DFT results

Compound  Space group  System  Method  Result
(H3O)NaH3IO6  R3  -  r²SCAN+rVV10  calculated band gap 3.5 eV
RbCuSe2  P4/mbm  -  r2SCAN  calculated least direct gap 1.18 eV
OsO2  C2/m  -  r2SCAN  magnetic moment 0.0 μB/atom
Cs2KYF6  Fm-3m  -  r2SCAN  density 4.01 g/cm³; energy above competing phases -15 meV/atom; cohesive energy 4.76 eV/atom
EuHfSbO6  P312  -  r2SCAN  formation energy -2.7 eV/atom
CsSnBr3  Pbam  -  r²SCAN+rVV10  density 4.23 g/cm³; cohesive energy 3.08 eV/atom
LiInSn2  P42/ncm  -  r2SCAN  volume 28 Å³/atom
KMnF4  P21/c  -  r²SCAN+U  volume 15 Å³/atom
Tl2HgO2  C2221  -  r²SCAN+rVV10  volume 21 Å³/atom
RbKCl  R3m  -  r²SCAN+rVV10  density 1.86 g/cm³; energy above competing phases 66 meV/atom; cohesive energy 2.48 eV/atom; states at Fermi level 0.27 per eV per atom
LiBa2(HF2)F4  Amm2  -  r²SCAN+rVV10  volume 13 Å³/atom
CuFeF6  P2/c  -  PBE  density 3.60 g/cm³; energy above competing phases -24 meV/atom; cohesive energy 3.73 eV/atom; states at Fermi level 0.03 per eV per atom
TaTe2  C2/m  -  r²SCAN+rVV10  volume 27 Å³/atom
SrIn2P2  P63/mmc  -  r²SCAN+rVV10  bulk modulus 59 GPa
CsKTeBr4  Pmmm  -  HSE06  calculated band gap 2.0 eV
CeNi4IrAs3  Cmc21  -  PBE  formation energy -0.5 eV/atom
TlAgTe  P213  -  r²SCAN+rVV10  calculated band gap 1.1 eV
ZnMn2O4F2  P42/mnm  -  PBE  largest atomic moment 2.14 μB; magnetisation 0.00 T; lead of parallel spins over the best other order -56 meV per magnetic atom
NCl3  Cmc21  -  r²SCAN+D4  volume 24 Å³/atom
Mn5H2F8  Pbcn  -  r²SCAN+U  bulk modulus 72 GPa
ZrCo2Be  R-3m  spin-restricted  PBE  volume 13 Å³/atom
Rb2Sn2O5  C2/m  -  r²SCAN+rVV10  density 4.89 g/cm³; cohesive energy 4.27 eV/atom
NaCr5Te6Se2  C2/m  -  r2SCAN  magnetic moment 1.1 μB/atom
Mn5Ti3O12  P1  -  r²SCAN+U  formation energy -2.6 eV/atom